compound & space group & case & experiment & theory & remark & result \\
\hline
CaInVF6 & P312 & -1.5% uniaxial strain along [0001] & - & HSE06 & - & calculated bandgap energy 3.42 eV \\
rhombohedral cadmium mercury sulfide (Cd2Hg3S5) & R3m, No. 160 & - & - & r2SCAN & - & mean atomic volume 25.8 Å³/atom \\
MgCd2S2Te & P3m1 & - & - & r2SCAN & without LO-TO splitting & highest optical phonon frequency at Γ 303 cm⁻¹ \\
rhombohedral Ca-Pd-Ga compound Ca2Pd3Ga & R-3m, No. 166 & - & - & SevenNet-0 (machine-learned potential) & - & G_Hill 25.92 GPa; Young's modulus (Voigt–Reuss–Hill average) 70.95 GPa; stiffness matrix element C11 125.7 GPa; stiffness matrix element C12 67.18 GPa; stiffness matrix element C13 70.04 GPa; stiffness matrix element C33 146.4 GPa \\
diamond (carbon) & - & - & thermal conductivity = 2000 W/(m K) (diamond, type I) & r2SCAN & - & orientation-averaged phonon thermal conductivity at 300 K 2362 W/m-K; isotopically pure lattice thermal conductivity κ_pure at 300 K, averaged over x, y and z 3384 W/m-K \\
triclinic silver manganese indium telluride (AgMnInTe3) & P1, No. 1 & biaxially strained by +3% in the (100) plane, cell otherwise fixed & - & PBEsol & - & net magnetization 0.00 μB per atom \\
BeS & P-3m1 & - & - & SevenNet-0+D3(BJ) (machine-learned potential) & without LO-TO splitting & highest optical phonon frequency at Γ 550 cm⁻¹ \\
Mg2AgInS4 & I-42m & - & - & PBEsol & - & enthalpy of formation -0.93 eV/atom \\
orthorhombic V-Ru-Pt-Au compound VRuPtAu & Pmmm, No. 47 & biaxially strained by +3% in the (100) plane, cell otherwise fixed & - & PBEsol+DMFT & - & largest local d moment surviving at long times in the paramagnet 0.824 Bohr magnetons; maximum instantaneous local moment of a d shell 2.052 Bohr magnetons; mass enhancement m*/m 1.591 \\
MgAgAs-type TiPtGe & - & biaxially strained by +1.6% in the (001) plane, cell otherwise fixed & - & RS-DDH & - & calculated Eg^dir 2.068 eV \\
Ca3Sc2O6 & I4/mmm & on the lattice of Ca3Al2O6 & - & r2SCAN & without LO-TO splitting & highest optical phonon frequency at Γ 842 cm⁻¹ \\
tetragonal Ru-Al compound RuAl2 & I4/mmm, No. 139 & +2.25% strain along the [001] axis, no transverse cell relaxation & - & AM05+SOC & without LO-TO splitting & highest optical phonon frequency at Γ 435 cm⁻¹ \\